Experiment gives AuCu3 (phase not stated) a formation enthalpy of -27.5 kJ/mol, or -0.0712 eV/atom (298 K). With rSCAN, we obtain for AuCu<sub>3</sub> (P4/nmm, no. 129) (remark: doubtful: it includes the strain energy of another functional's geometry) a formation energy of 0.01 eV/atom.
With r2SCAN, we obtain for Ti<sub>2</sub>TaAl<sub>3</sub> (Cmmm, no. 65) a formation energy of -0.41 eV/atom.
Calculations on Hf<sub>2</sub>ZrTaW<sub>4</sub>Si<sub>4</sub> (Amm2, no. 38) with r2SCAN yield a formation energy of -0.41 eV/atom.
Calculations on BaPdSn2 (Cmcm) with OFR2 yield a formation energy of -0.74 eV/atom.
Calculations on Co<sub>2</sub>Pd<sub>7</sub> (P-31m, no. 162) with MACE-MPA-0 (machine-learned potential) yield a formation energy of 0.02 eV/atom.
With PET-OMAD-S (machine-learned potential), we obtain for InGa<sub>3</sub>PNBi<sub>2</sub> (Pmm2, no. 25) a formation energy of -0.03 eV/atom.
With TPSS, we obtain for Sr<sub>3</sub>TiAl<sub>2</sub>O<sub>9</sub> (P-3m1, no. 164) (remark: doubtful: it includes the strain energy of another functional's geometry) a formation energy of -2.90 eV/atom.
With OFR2, we obtain for PdInF<sub>6</sub> (P2/c, no. 13) (remark: doubtful: it includes the strain energy of another functional's geometry) a formation energy of -1.87 eV/atom.
With HSE06, we obtain for Al2SbAs (P-6m2) (remark: doubtful: it includes the strain energy of another functional's geometry) a formation energy of -0.15 eV/atom.
Calculations on YNiCu (Pmma) with SCAN+rVV10 (remark: doubtful: it includes the strain energy of another functional's geometry) yield a formation energy of -0.33 eV/atom.
Calculations on IrCo<sub>2</sub>NiSi<sub>4</sub> (Pmmm, no. 47) with r2SCAN yield a formation energy of -0.26 eV/atom.
Calculations on TiRu<sub>3</sub> (Pm-3m, no. 221) with RPA@r2SCAN yield a formation energy of -0.18 eV/atom.
With SCAN+rVV10, we obtain for PdAuAg<sub>2</sub>In<sub>6</sub> (P2, no. 3) (remark: doubtful: it includes the strain energy of another functional's geometry) a formation energy of -0.13 eV/atom.
Calculations on IrNO2F6 (Cmmm) with MS1 (remark: doubtful: it includes the strain energy of another functional's geometry) yield a formation energy of -0.93 eV/atom.
With r2SCAN+D3(BJ), we obtain for C16H8F2N2Te2 (P21/c) a formation energy of -0.09 eV/atom.
With r2SCAN+rVV10, we obtain for La<sub>4</sub>SnAsTe<sub>2</sub> (P2/m, no. 10) a formation energy of -1.66 eV/atom.